Calculated properties

With r2SCAN+rVV10 on rev-vdW-DF2 geometries, we obtain for an ordered monolayer of the phosphonic acid C11H25O4P (R-PO(OH)2 → RPO3H* + ½ H2, R = 11-hydroxyundecyl) on bare Ta(110) surface (remark: not checked against measurements; a small difference, which magnifies errors) a reaction energy per additional molecule as coverage goes from 3.72 to 4.35 nm⁻² (negative if favourable) of -4.0 eV and a reaction energy per additional molecule as coverage goes from 4.35 to 5.21 nm⁻² (negative if favourable) of -3.5 eV.

Calculations on an ordered monolayer of the carboxylic acid C7HF5O2 (R-COOH → RCOO* + ½ H2, R = pentafluorophenyl) on bare Ag(111) surface with rev-vdW-DF2 (remark: not checked against measurements; a small difference, which magnifies errors) yield a reaction energy per additional molecule as coverage goes from 2.78 to 3.47 nm⁻² (negative if favourable) of -1.1 eV and a reaction energy per additional molecule as coverage goes from 3.47 to 3.97 nm⁻² (negative if favourable) of -1.0 eV.

With BEEF-vdW on rev-vdW-DF2 geometries, we obtain for an ordered monolayer of the thiol C7H8S (R-SH → RS* + ½ H2, R = benzyl) on clean RuAl(110) surface (remark: not checked against measurements; r2SCAN+rVV10's magnetism here may be an artefact; a small difference, which magnifies errors; at one density or more, a ring has leant over, and binds through its carbons) a reaction energy per additional molecule as coverage goes from 3.19 to 3.99 nm⁻² (negative if favourable) of -2.4 eV.

With r2SCAN+rVV10 on rev-vdW-DF2 geometries, we obtain for an ordered monolayer of the thiol C12H26S (R-SH → RS* + ½ H2, R = dodecyl) on adsorbate-free β-phase Mo2N(001) (remark: not checked against measurements; r2SCAN+rVV10's magnetism here may be an artefact; the uncoated surface has a lower, rebuilt form; a small difference, which magnifies errors) a reaction energy per additional molecule as coverage goes from 3.69 to 5.54 nm⁻² (negative if favourable) of -2.9 eV.

Calculations on an ordered monolayer of the alkyne C10H18 (R-C≡CH → RCC* + ½ H2, R = octyl) on bare Rh(111) with optB88-vdW on rev-vdW-DF2 geometries (remark: not checked against measurements; a small difference, which magnifies errors) yield a reaction energy per additional molecule as coverage goes from 4.02 to 4.60 nm⁻² (negative if favourable) of -2.7 eV and a reaction energy per additional molecule as coverage goes from 4.60 to 5.36 nm⁻² (negative if favourable) of -2.3 eV.

Calculations on an ordered monolayer of the carboxylic acid C11H5F17O2 (R-COOH → RCOO* + ½ H2, R = 1H,1H,2H,2H-perfluorodecyl) on bare Pd(111) surface with optB88-vdW on rev-vdW-DF2 geometries (remark: not checked against measurements; r2SCAN+rVV10's magnetism here may be an artefact; a small difference, which magnifies errors; at one density or more, without spin, though the layer may be magnetic) yield a reaction energy per additional molecule as coverage goes from 2.54 to 3.05 nm⁻² (negative if favourable) of -1.9 eV.

Calculations on an ordered monolayer of the carboxylic acid C9H18O2 (R-COOH → RCOO* + ½ H2, R = octyl) on unpassivated tetragonal W2N(001) slab with the β-Mo2N structure with r2SCAN+rVV10 on rev-vdW-DF2 geometries (remark: not checked against measurements; the uncoated surface has a lower, rebuilt form; a small difference, which magnifies errors) yield a reaction energy per additional molecule as coverage goes from 3.64 to 5.46 nm⁻² (negative if favourable) of -4.1 eV.

With BEEF-vdW on rev-vdW-DF2 geometries, we obtain for an ordered monolayer of the sulfonic acid C6H6O3S (R-SO3H → RSO3* + ½ H2, R = phenyl) on clean NiAl(110) surface (remark: not checked against measurements; a small difference, which magnifies errors) a reaction energy per additional molecule as coverage goes from 3.46 to 4.33 nm⁻² (negative if favourable) of -0.3 eV.

With r2SCAN+rVV10 on rev-vdW-DF2 geometries, we obtain for an ordered monolayer of the phosphonic acid C12H27O3P (R-PO(OH)2 → RPO3* + H2, R = dodecyl) on bare Ni(111) surface (remark: not checked against measurements; a small difference, which magnifies errors) a reaction energy per additional molecule as coverage goes from 3.21 to 3.85 nm⁻² (negative if favourable) of 0.2 eV and a reaction energy per additional molecule as coverage goes from 3.85 to 4.81 nm⁻² (negative if favourable) of -4.2 eV.

With rev-vdW-DF2, we obtain for an ordered monolayer of the sulfonic acid C4H10O3S (R-SO3H → RSO3* + H*, R = butyl, H* on a surface anion) on clean rutile TiO2(110) slab (remark: not checked against measurements; sensitive to the slab's thickness; a small difference, which magnifies errors; at one density or more, not every molecule is bonded to the surface; at one density or more, protons moved, so the layer isn't quite the equation's product) a reaction energy per additional molecule as coverage goes from 3.49 to 5.23 nm⁻² (negative if favourable) of -0.9 eV.

Calculations on an ordered monolayer of the amine C8H19N (R-NH2 → RNH2*, R = octyl) on bare Re(0001) with r2SCAN+rVV10 on rev-vdW-DF2 geometries (remark: not checked against measurements; a small difference, which magnifies errors) yield a reaction energy per additional molecule as coverage goes from 3.81 to 4.36 nm⁻² (negative if favourable) of -0.7 eV and a reaction energy per additional molecule as coverage goes from 4.36 to 5.08 nm⁻² (negative if favourable) of -1.2 eV.

With r2SCAN+rVV10 on rev-vdW-DF2 geometries, we obtain for an ordered monolayer of the amine C10H6F17N (R-NH2 → RNH2*, R = 1H,1H,2H,2H-perfluorodecyl) on bare Ir(111) surface (remark: not checked against measurements; a thicker slab probably binds a little more strongly; a small difference, which magnifies errors) a reaction energy per additional molecule as coverage goes from 2.24 to 2.62 nm⁻² (negative if favourable) of -2.3 eV and a reaction energy per additional molecule as coverage goes from 2.62 to 3.14 nm⁻² (negative if favourable) of -1.6 eV.

With optB88-vdW on rev-vdW-DF2 geometries, we obtain for an ordered monolayer of the carboxylic acid C12H25NO2 (R-COOH → RCOO* + H*, R = 11-aminoundecyl, H* on a surface anion) on clean Cu2O(111) surface (remark: not checked against measurements; a non-stoichiometric surface may be more stable; a small difference, which magnifies errors; at one density or more, not every molecule is bonded to the surface; at one density or more, protons moved, so the layer isn't quite the equation's product; at one density or more, includes a rearrangement of the surface) a reaction energy per additional molecule as coverage goes from 3.23 to 4.84 nm⁻² (negative if favourable) of -2.5 eV.

Calculations on an ordered monolayer of the thiol C11H22S (R-SH → RS* + ½ H2, R = undec-10-enyl) on bare Cu(100) surface with optB88-vdW on rev-vdW-DF2 geometries (remark: not checked against measurements; without the metal adatoms that real thiolates bind; a small difference, which magnifies errors) yield a reaction energy per additional molecule as coverage goes from 3.94 to 4.51 nm⁻² (negative if favourable) of -2.4 eV and a reaction energy per additional molecule as coverage goes from 4.51 to 5.26 nm⁻² (negative if favourable) of -2.6 eV.

With r2SCAN+rVV10 on rev-vdW-DF2 geometries, we obtain for an ordered monolayer of the alcohol C4H10O (R-OH → RO* + H*, R = butyl, H* on a surface anion) on bare α-Al2O3(1-102) (remark: not checked against measurements; a small difference, which magnifies errors; at one density or more, protons moved, so the layer isn't quite the equation's product) a reaction energy per additional molecule as coverage goes from 2.74 to 4.11 nm⁻² (negative if favourable) of -2.1 eV.

Calculations on an ordered monolayer of the thiol C11H25NS (R-SH → RS* + ½ H2, R = 11-aminoundecyl) on bare Pt(111) surface with optB88-vdW on rev-vdW-DF2 geometries (remark: not checked against measurements; a small difference, which magnifies errors) yield a reaction energy per additional molecule as coverage goes from 3.75 to 4.28 nm⁻² (negative if favourable) of -2.3 eV and a reaction energy per additional molecule as coverage goes from 4.28 to 5.00 nm⁻² (negative if favourable) of -2.1 eV.

Calculations on an ordered monolayer of the phosphonic acid C4H11O3P (R-PO(OH)2 → RPO3H* + ½ H2, R = butyl) on clean θ-TaN(0001) (Ta-terminated) with BEEF-vdW on rev-vdW-DF2 geometries (remark: not checked against measurements; the uncoated surface has a lower, rebuilt form; a small difference, which magnifies errors; at one density or more, a head's P has sunk onto the metal, so it's no plain phosphonate; at one density or more, a proton has passed between the heads, so the equation gives their average form; at one density or more, a packing that reacted further is lower, so the layer may not last) yield a reaction energy per additional molecule as coverage goes from 3.36 to 3.84 nm⁻² (negative if favourable) of -4.9 eV.

Calculations on an ordered monolayer of the alcohol C10H5F17O (R-OH → RO* + H*, R = 1H,1H,2H,2H-perfluorodecyl, H* on a surface anion) on clean rutile GeO2(110) slab with rev-vdW-DF2 (remark: not checked against measurements; sensitive to the slab's thickness; a small difference, which magnifies errors; at one density or more, protons moved, so the layer isn't quite the equation's product) yield a reaction energy per additional molecule as coverage goes from 2.80 to 3.74 nm⁻² (negative if favourable) of -2.0 eV.

With rev-vdW-DF2, we obtain for an ordered monolayer of the phosphonic acid C12H27O3P (R-PO(OH)2 → RPO3H* + H*, R = dodecyl, H* on a surface anion) on clean hexagonal La2O3(0001) (remark: not checked against measurements; a small difference, which magnifies errors; at one density or more, protons moved, so the layer isn't quite the equation's product; at one density or more, includes a rearrangement of the surface) a reaction energy per additional molecule as coverage goes from 2.99 to 3.74 nm⁻² (negative if favourable) of -4.1 eV and a reaction energy per additional molecule as coverage goes from 3.74 to 4.99 nm⁻² (negative if favourable) of 0.1 eV.

Calculations on an ordered monolayer of the aminosilane C15H36N2Si (O-H* + R-SiMe2(NMe2) → O-SiMe2R* + HNMe2, R = 11-aminoundecyl) on hydroxylated (0001) surface of α-quartz SiO2 (geminal silanols, 9.7 OH/nm²) with rev-vdW-DF2 (remark: not checked against measurements; a small difference, which magnifies errors) yield a reaction energy per additional molecule as coverage goes from 1.95 to 2.44 nm⁻² (negative if favourable) of -0.9 eV and a reaction energy per additional molecule as coverage goes from 2.44 to 3.25 nm⁻² (negative if favourable) of -0.2 eV.

With optB88-vdW on rev-vdW-DF2 geometries, we obtain for an ordered monolayer of the phosphonic acid C8H19O3P (R-PO(OH)2 → RPO3* + H2, R = octyl) on bare Al(111) surface (remark: not checked against measurements; a thicker slab binds a little more weakly; a small difference, which magnifies errors; at one density or more, the molecules pull a cation off the surface, and may etch it) a reaction energy per additional molecule as coverage goes from 4.15 to 4.84 nm⁻² (negative if favourable) of -10.8 eV.

With rev-vdW-DF2, we obtain for an ordered monolayer of the silanetriol C4H12O3Si (O-H* + R-Si(OH)3 → O-Si(OH)2R* + H2O, R = butyl) on hydroxylated rutile SnO2(110), with 4.7 terminal OH and 4.7 bridging OH per nm² (remark: not checked against measurements; sensitive to the slab's thickness; the silanes aren't cross-linked; a small difference, which magnifies errors; at one density or more, includes a rearrangement of the surface) a reaction energy per additional molecule as coverage goes from 3.11 to 4.66 nm⁻² (negative if favourable) of -0.3 eV.

Calculations on an ordered monolayer of the thiol C12H26S (R-SH → RS* + H*, R = dodecyl, H* on a surface anion) on clean RuO2(110) surface with BEEF-vdW on rev-vdW-DF2 geometries (remark: not checked against measurements; r2SCAN+rVV10's magnetism here may be an artefact; a small difference, which magnifies errors; at one density or more, a packing that reacted further is lower, so the layer may not last; at one density or more, without spin, though the layer may be magnetic) yield a reaction energy per additional molecule as coverage goes from 3.40 to 5.10 nm⁻² (negative if favourable) of -1.8 eV.

Calculations on an ordered monolayer of the carboxylic acid C11H5F17O2 (R-COOH → RCOO* + H*, R = 1H,1H,2H,2H-perfluorodecyl, H* on a surface anion) on pristine m-ZrO2(001) with r2SCAN+rVV10 on rev-vdW-DF2 geometries (remark: not checked against measurements; the surface may rebuild to a lower form; a small difference, which magnifies errors; at one density or more, includes a rearrangement of the surface) yield a reaction energy per additional molecule as coverage goes from 1.86 to 2.48 nm⁻² (negative if favourable) of -3.0 eV and a reaction energy per additional molecule as coverage goes from 2.48 to 3.73 nm⁻² (negative if favourable) of -2.9 eV.